First-principles data

* TaNi4Ga [C2/m], (100) surface, 8.5 Å film: HSE06 hybrid DFT DOS within ~0.2 eV of EF 0.377 states/eV per atom
* Au2SiTe4 [I-42m], (101) surface, 15.6 Å film: r2SCAN meta-GGA DOS within ~0.2 eV of EF 0.588 states/eV per atom
* Sn1 V5 [No. 65]: DFT (PBEsol) DOS within ~0.2 eV of EF 0.921 states/eV per atom, Voigt–Reuss–Hill shear modulus 74.50 GPa, polycrystalline Young's modulus (Hill) 196.7 GPa, Voigt-Reuss-Hill Poisson ratio ν_VRH 0.320, longitudinal sound velocity vl (polycrystalline) 6.203 km/s, polycrystalline shear wave velocity 3.192 km/s
* Mo1 Si1 Ta1 [No. 62], (001) surface, 8.0 Å thin film: DFT-LDA DOS within ~0.2 eV of EF 0.745 states/eV per atom
* N2 Ru1 [No. 58]: DFT-LDA DOS within ~0.2 eV of EF 0.463 states/eV per atom
* Po2 Se1 Tl6 [No. 12], (100) surface, 8.9 Å thin film: r²SCAN-L DOS within ~0.2 eV of EF 0.071 states/eV per atom
* Au2 Rh1 Sc1 [No. 119]: BLYP DOS within ~0.2 eV of EF 0.419 states/eV per atom, mean Fermi velocity ⟨vF⟩ 4.928 10⁵ m/s
* BaPd2SnSb [P21/m], (010) surface, 9.3 Å film: DFT (PBEsol) (remark: doubtful) DOS within ~0.2 eV of EF 0.677 states/eV per atom
* Co5 Ni1 [No. 189], (10-10) surface, 11.1 Å thin film: BEEF-vdW DOS within ~0.2 eV of EF 1.010 states/eV per atom, spin polarization ratio near the Fermi energy -72.08 %, maximum site-projected spin moment 1.899 μ_B
* Ge1 Mn1 Ni4, (100) slab, about 11 Å thick, orientation given in the ordered crystal's axes, with gold in place of the outermost nickel: HSE06 hybrid DFT DOS within ~0.2 eV of EF 0.236 states/eV per atom, spin polarization ratio near the Fermi energy 8.04 %, maximum site-projected spin moment 4.110 μ_B
* Ir1 P1 Zr2 [No. 11]: r²SCAN+rVV10 DOS within ~0.2 eV of EF 0.630 states/eV per atom
* Co5 Nb1 [No. 65], (100) surface, 3.6 Å thin film: HSE06 hybrid DFT DOS within ~0.2 eV of EF 0.326 states/eV per atom, spin polarization ratio near the Fermi energy 0.99 %, maximum site-projected spin moment 2.058 μ_B
* Ir1 Ti4 Zr1 [No. 12], (100) surface, 8.1 Å thin film: BEEF-vdW DOS within ~0.2 eV of EF 1.431 states/eV per atom
* Ti5Sb3, (101) film, about 7 Å thick, with Hf for the outermost Ti: HSE06 hybrid DFT DOS within ~0.2 eV of EF 0.466 states/eV per atom
* Ag1 Ba2 Si1 [No. 160], (11-20) surface, 6.8 Å thin film: r2SCAN meta-GGA DOS within ~0.2 eV of EF 0.455 states/eV per atom
* B2 Mg1, (10-11) slab, ~11 Å thick: HSE06 hybrid DFT DOS within ~0.2 eV of EF 0.192 states/eV per atom
* In1 Mg1 Ni1 Rh1 [No. 216], (110) surface, 6.6 Å thin film: r²SCAN+rVV10 DOS within ~0.2 eV of EF 0.431 states/eV per atom
* Al1 Pd1 Ti1 Zn1 [No. 216], (110) surface, 10.9 Å thin film: optB86b-vdW DOS within ~0.2 eV of EF 0.412 states/eV per atom
* AuCu2 [I41/amd], (001) surface, 11.5 Å film: DFT (PBEsol) DOS within ~0.2 eV of EF 0.266 states/eV per atom
* Ag1 Hf1 Zn1, (11-20) slab, around 9 angstroms thick, outermost silver swapped out for indium: BEEF-vdW DOS within ~0.2 eV of EF 0.555 states/eV per atom
* Cu6 La2 Sr1, (10-10) slab, t_film ≈ 13 Å, surface ∥ parent {11-20}_hex, Ag replacing the outermost Cu: HISS DOS within ~0.2 eV of EF 0.592 states/eV per atom
* CoNi3 [P-6m2], (11-20) surface, 6.1 Å film: r2SCAN meta-GGA DOS within ~0.2 eV of EF 0.997 states/eV per atom, spin polarization ratio near the Fermi energy -72.96 %, maximum site-projected spin moment 2.142 μ_B
* Mo1 Ta2 Ti6 [No. 147], (0001) surface, 8.4 Å thin film: HSE06 hybrid DFT (remark: doubtful: the cells may differ in a second way, such as a distortion that only some of them made, so their differences needn't come from the stated change) DOS within ~0.2 eV of EF 0.854 states/eV per atom
* B1 C2 La1 Y1 [No. 107], (100) surface, 7.5 Å thin film: WC DOS within ~0.2 eV of EF 0.534 states/eV per atom
* Co4PdAl5 [P4/mmm], (101) surface, 11.0 Å film: DFT (PBEsol) DOS within ~0.2 eV of EF 0.603 states/eV per atom, spin polarization ratio near the Fermi energy -16.46 %, maximum site-projected spin moment 1.343 μ_B
* Mg2 Rh1 Sr1 [No. 63], (001) surface, 4.0 Å thin film: DFT (PBEsol) DOS within ~0.2 eV of EF 0.485 states/eV per atom
* Ag1 F4 Mg1 [No. 14], (001) surface, 5.4 Å thin film: r²SCAN+SOC DOS within ~0.2 eV of EF 0.796 states/eV per atom
* Zr3TaSi2 [Fmm2], (110) surface, 6.8 Å film: rMS-RPBEl DOS within ~0.2 eV of EF 0.877 states/eV per atom
* C2 Hf1 Ta1 [No. 129]: r²SCAN+SOC DOS within ~0.2 eV of EF 0.255 states/eV per atom
* La1 Mg5 Sr4 [No. 123], (110) surface, 11.5 Å thin film: vdW-DF DOS within ~0.2 eV of EF 0.959 states/eV per atom
* Ti3TaC2N2 [R-3m], (11-20) surface, 6.1 Å film: rev-vdW-DF2 DOS within ~0.2 eV of EF 0.502 states/eV per atom
* Ca1 Ni1 Rh1 Si2 [No. 119], (100) surface, 5.9 Å thin film: r2SCAN meta-GGA DOS within ~0.2 eV of EF 0.492 states/eV per atom